First-principles data

formula; system; theory; remark; result
gas-phase dissociative ionization e⁻ + LaMe2(OH) → LaMe(OH)⁺ + CH3 + 2 e⁻; -; ωB97M-V//ωB97X-D3(BJ); not checked against measurements; thermodynamic threshold energy at 0 K 7.73 eV
1,3-dimethylimidazol-2-ylidene adsorbed on bare Cu(111); coverage 1.14 per nm², intact; vdW-DF2; -; d_min(C_ads-Cu_surf) 2.04 Å
tetragonal (P42/nmc) ZrO₂ co-doped with La on 6.25% and Gd on 6.25% of the cation sites, with compensating vacancies on 3.12% of the O sites; stress-free, one quasi-random Zr28La2Gd2O62 cell; HSE06 on r2SCAN+rVV10 geometries; "not checked against measurements; 4f levels left out"; calculated energy band gap (counting any defect levels) 5.51 eV
freestanding ZrO₂ membrane with (111) faces and 5 cation layers, derived from the monoclinic P21/c polymorph; with 4 × (O added as a peroxide) on each face per 49 Å² cell; r2SCAN on r2SCAN+rVV10 geometries; not checked against measurements; "surface energy (mean of both faces, relative to the crystal and free O2 at 0 K) 2.01 J/m2; ΔE vs. bulk m-phase (P21/c) and free O₂ at 0 K 619.0 meV per cation; adsorption energy per O atom as peroxide, relative to the bare film and O₂ (negative if favorable) 0.514 eV; absolute vacuum-level difference between the two surfaces 0.00 eV"